LDA gives monoclinic barium calcium tin antimonide BaCaSnSb2 in No. 5 (remark: doubtful: it includes the strain energy of another functional's geometry) a Ba2SnSb2–Ca2SnSb2 mixing energy (Immm endmembers as reference) of 37.74 meV atom⁻¹.
LDA gives monoclinic ordered Ba1.5Ca0.5SnSb2 in No. 5 (remark: doubtful: it includes the strain energy of another functional's geometry) a Ba2SnSb2–Ca2SnSb2 mixing energy (Immm endmembers as reference) of 23.14 meV atom⁻¹.